bare monoclinic HfO2(001), Si atom (bonded to 3 Cl and Si, and to 2 O of the surface) of intact adsorbed Si2Cl6, coverage 0.95 per nm² | r2SCAN+rVV10 (remark: the surface is metastable, as it has a lower form; at best metastable, as a reacted form is lower) | shortest bond length Si-Cl: 2.16 Å | longest bond length Si-Cl: 2.34 Å | bond length Si-Si: 2.41 Å | shortest bond length Si-O (to the surface): 1.75 Å | longest bond length Si-O (to the surface): 1.79 Å | height above the adsorbate-free surface's top heavy atom: 1.1 Å
GaAs(110) (clean surface), Si atom (in Cl5Si2; bonded to 2 Cl and Si, and to As of the surface) of reacted Si2Cl6 (split into Cl5Si2 (on As) and Cl (on Ga)), surface coverage 0.74 nm⁻² | r2SCAN+rVV10 (remark: other products may be lower) | shortest bond length Si-Cl: 2.04 Å | longest bond length Si-Cl: 2.07 Å | bond length Si-Si: 2.37 Å | bond length Si-As (to the surface): 2.32 Å | height above the adsorbate-free surface's top heavy atom: 1.7 Å
InP(110) (clean surface), Si atom (in Cl3Si; bonded to 3 Cl, and to P of the surface) of the adsorbed product of the step Si2Cl6 → SiCl3* + SiCl3* (SiCl3 = trichlorosilyl), surface coverage 0.68 nm⁻² | r2SCAN+rVV10 (remark: the product may have lower forms) | shortest bond length Si-Cl: 2.03 Å | longest bond length Si-Cl: 2.07 Å | bond length Si-P (to the surface): 2.20 Å | height above the adsorbate-free surface's top heavy atom: 1.5 Å
adsorbate-free β-Si3N4(0001), Si atom (in Cl2Si; bonded to 2 Cl, and to 3 N of the surface) of the adsorbed product of the step SiCl3* → SiCl2* + Cl* (earlier: Si2Cl6 dissociates at its bond to SiCl3; SiCl3 = trichlorosilyl), surface coverage 0.67 nm⁻² | r2SCAN+rVV10 (remark: the surface is metastable, as it has a lower form; the product may have lower forms) | shortest bond length Si-Cl: 2.00 Å | longest bond length Si-Cl: 2.31 Å | shortest bond length Si-N (to the surface): 1.84 Å | longest bond length Si-N (to the surface): 1.99 Å | height above the adsorbate-free surface's top heavy atom: 0.3 Å
pristine (101) facet of anatase TiO2, Si atom (bonded to 3 Cl and Si; one of 2 alike) of intact adsorbed Si2Cl6, surface coverage 0.86 nm⁻² | r2SCAN+rVV10 (remark: at best metastable, as a reacted form is lower) | shortest bond length Si-Cl: 2.03 Å | longest bond length Si-Cl: 2.06 Å | bond length Si-Si: 2.37 Å | height above the adsorbate-free surface's top heavy atom: 3.1 Å